DFT-PBEsol predicts that Co substituting for Ni (site 4 of 5) in WNi12Zn3 (space group P4/mmm) (8.33% Co) has a density of states within about 0.4 eV of the Fermi level of 1.058 states/eV per atom, a spin polarisation near the Fermi level of -30.74 %, a net spin moment of the cell of 3.342 μB and a largest spin moment on one atom of 0.470 μB.
DFT-PBEsol predicts that an O-on-C substitution in MgScZr2C (space group P4/mmm, No. 123) (on 1 of 6 sublattice sites) has a density of states within about 0.4 eV of the Fermi level of 0.653 states/eV per atom.
DFT-HSE06 predicts that neutral He at an interstitial site in Ti3SnC (space group Cmcm, No. 63) (cell size N_atoms = 30) has a density of states within about 0.4 eV of the Fermi level of 0.443 states/eV per atom.
mTASK gives La4RhGa3 (space group Pmm2, No. 25) a density of states within about 0.4 eV of the Fermi level of 0.680 states/eV per atom.
DFT-PBEsol predicts that neutral interstitial Ba in Ba2Sr3Ga5Sn (space group P-6m2, No. 187) (cell size N_atoms = 33) has a density of states within about 0.4 eV of the Fermi level of 0.376 states/eV per atom.
SOGGA gives Ag substituting for Au (next to 2 Au and 10 Cu) in Au3Cu13 (space group Amm2) (1 in 6) a density of states within about 0.4 eV of the Fermi level of 0.293 states/eV per atom.
optB88-vdW predicts that a Ti-on-Pt substitution in Pt2Al3 (space group P-3m1, No. 164) (on 1 of 18 sublattice sites) has a density of states within about 0.4 eV of the Fermi level of 0.289 states/eV per atom.
DFT-HSE06 predicts that a N-on-O substitution in SrAgO2 (space group P4/mmm, No. 123) (on 1 of 16 sublattice sites) has a density of states within about 0.4 eV of the Fermi level of 0.228 states/eV per atom.